Compound, Case, Theory, Result
bare Cu(111) slab, "reaction MoO2Cl2 → MoO2Cl* + Cl* at a full inhibitor layer of 3-hexyne (bound by hexyne → C6H9* + ½ H2; 2.7 per nm²), slab cell with a surface area of 1.48 nm²", r2SCAN+rVV10, TS bond length of the reacting Mo–Cl pair 3.31 angstrom; TS bond length of the reacting Mo–Cu pair 3.63 angstrom; TS bond length of the reacting Cl–Cu pair 2.60 angstrom
bare Mo(110) slab, "reaction MoO2Cl2 → MoO2Cl* + Cl* at a full inhibitor layer of 1,2,4-triazole (bound by triazole → C2H3N3*; 2.6 per nm²), slab cell with a surface area of 1.54 nm²", r2SCAN+rVV10, shorter reacting Mo–Cl bond distance at the saddle point 2.59 angstrom; longer forming-or-breaking Mo-Cl distance at the TS 3.42 angstrom